BrCrSe [Pmmn, no. 59] / HSE06 / max. atomic spin moment ms 3.142 Bohr magnetons
NiGe [P6/mmm], (10-10) surface, 10.0 Å film / PBEsol / DOS within ~0.2 eV of EF 0.682 states/eV per atom
Hf3S5Se5Ta2 [P3m1, no. 156], substitutional I on the S site (I(S)) (site 1 of 5), 1 in 15 / optB88-vdW / DOS within ~0.4 eV of EF 0.320 states/eV per atom
Fe4TiZn [F-43m, no. 216], neutral Fe antisite on the Zn site (Fe(Zn)), 24-atom cell / r2SCAN+rVV10 (remark: doubtful) / DOS within ~0.4 eV of EF 0.658 states/eV per atom / spin polarization near the Fermi level -32.32 % / net spin magnetic moment per cell 33.09 Bohr magnetons / max. atomic spin moment ms 3.074 Bohr magnetons
TaMo2S6 [Cm], sheet, 2 layers / PBEsol / WF 5.9 eV
Al5Fe2Ti [I4/mmm, no. 139] / r2SCAN / DOS within ~0.2 eV of EF 0.482 states/eV per atom / spin polarization near the Fermi level -47.54 % / max. atomic spin moment ms 2.474 Bohr magnetons
BaGa2Ir [R-3m, no. 166], (11-20) facet, 4.3 Å film / PET-OMat-S (machine-learned potential) / E_surf 0.6 J m-2
Ga2MgTi [P4/mmm, no. 123], substitutional Cd on the Mg site (Cd(Mg)), 1 in 8 / r2SCAN / DOS within ~0.4 eV of EF 0.379 states/eV per atom
F2MnS6 [C2/m, no. 12], freestanding sheet, 1 layer / HSE12s (remark: not the ground state) / E_vac − E_VBM 6.6 eV
Bi2BrS4Sc [C2/m, no. 12], neutral S antisite on the Br site (S(Br)), 48-atom cell, from the pure elements / PBEsol (remark: doubtful: it relaxed to a cell whose proportions differ from the given one's by over 8%) / formation enthalpy 2.2 eV
Al6Ga2N5P3 [Cm, no. 8], substitutional Sn on the P site (Sn(P)) (site 1 of 3), 1 in 9 / r2SCAN / length of lattice vector a 5.821 Å / b-axis lattice constant 3.361 Å / c lattice constant 23.09 Å / average bond length at the dopant site (4 nearest neighbors) 2.474 Å / volume change per atom 1.242 %
CoCrPt2 [I4/mmm, no. 139], (100) facet, 5.6 Å film / optPBE-vdW (remark: not the ground state) / WF 5.2 eV